{"compound": "NpSbTe", "space_group": "P4/nmm, #129", "method": "r²SCAN+rVV10", "density [g/cm³]": 9.32}
{"compound": "MnRuF5", "space_group": "C2/c, #15", "method": "r²SCAN", "density [g/cm³]": 4.38, "energy above competing phases [meV/atom]": 65, "cohesive energy [eV/atom]": 4.27}